{"compound": "rock-salt lutetium bismuthide", "system": "(001) surface plane, t_film = 12.5 Å", "method": "GGA-PBE", "density of states within about 0.2 eV of the Fermi level [states/eV per atom]": 0.130}
{"compound": "rock-salt germanium carbide", "space_group": "Fm-3m", "system": "(001) surface plane, t_film = 19.5 Å", "method": "r²SCAN+D3(BJ)", "density of states within about 0.2 eV of the Fermi level [states/eV per atom]": 0.359}